Simulation summary

formula, space group, case, method, remark, result
bare RuAl(110), -, "surface Ru atom (bonded to 6 Al and 4 Ru, and to Cl of the adsorbate; 0.1 Å above the adsorbate-free surface's top heavy atom; one of 2 alike) beside intact adsorbed SiMeCl3, coverage 1.00 per nm²", PBEsol ΔSCF on r²SCAN+rVV10 geometries, "its lab check passed, but had no case like this; its calibration, in a metal, may not carry over; at best metastable, as a reacted form is lower", Ru 3d5/2 core-level binding energy relative to E_F (calibrated against one experimental peak) 278.69 eV
gaseous SnCl(NMe2)⁻, -, "doublet, anion of: chloro(dimethylamido)tin", ωB97X-D3(BJ), -, Sn Hirshfeld charge -0.11 e; Cl Hirshfeld charge -0.44 e; net Hirshfeld charge on the dimethylamide ligand -0.44 e; Hirshfeld N_α − N_β for the Sn atom 0.85; Hirshfeld N_α − N_β for the Cl atom 0.05; integrated spin density on the dimethylamido moiety (Hirshfeld partitioning) 0.10
single gas-phase pair of neutral Al and Cs atoms, -, "lowest-lying state found, measured from the free-atom dissociation limit", scalar-relativistic PBE0, not checked against measurements, E_int at R = 2 Å 4.618 eV; E_int at R = 2.2 Å 2.153 eV; E_int at R = 2.4 Å 0.802 eV; E_int at R = 2.6 Å 0.054 eV; E_int at R = 2.8 Å -0.339 eV
H-atom loss on electron ionization of gaseous SiHFClI (products: SiFClI⁺ + H + 2 e⁻), -, -, r²SCAN-D4//ωB97X-D3(BJ), not checked against measurements, thermochemical reaction threshold ΔE(0 K) 11.58 eV
baddeleyite (ZrO₂), -, "iron-on-zirconium substitution (FeZr), charge +1, spin 5/2, about C1 symmetry, nucleus: Zr with 7 O at 2.04 to 2.29 Å, 3.15 Å from the atom with the most spin", PBEsol on HSE06 geometries, hardly checked against measurements for such a metal; not a gapped ground state in this method; the isotropic part lacks core polarization, ⁹¹Zr dipolar hyperfine term T (A∥ = a_iso + 2T) -0.60 MHz
TaSi2, P6222, "F trapped at a vacancy of Ta, F next to 2 Si", RPBE on rescaled r²SCAN geometries, not checked against measurements, "binding energy of interstitial fluorine to the vacancy excluding ZPE (positive for attraction) 2.34 eV; zero-point-corrected vacancy binding energy E_bind of interstitial F (ZPE from r2SCAN, positive when binding is favorable) 2.37 eV"
electron-induced heterolytic cleavage MoCl₄I → MoCl₃I⁺ + Cl⁻ in the gas phase, -, -, CCSD(T)//ωB97X-D3(BJ), not checked against measurements; some of this molecule's thresholds have a large triples correction, thermochemical reaction threshold ΔE(0 K) 6.83 eV
amorphous In-Ga-Zn oxide (In:Ga:Zn = 2:3:1), -, "In atom (neighbours O at 2.06, 2.10, 2.14, 2.33 and 2.54 Å; nearest metal Ga at 3.12 Å; 3.83 Å from the defect) at an O vacancy (charge +2; the missing O was bonded to 2 In, 1 Ga and 1 Zn; nearest metals Ga at 1.7 Å, Zn at 2.1 Å, In at 2.4 Å, In at 2.5 Å and In at 3.5 Å)", HSE06 on r²SCAN geometries, "such values missed their lab check, which had only other elements; a learned potential made the glass; includes a lasting rearrangement of the glass", nuclear quadrupole interaction constant C_Q(¹¹⁵In) -338 MHz; η (EFG) 0.31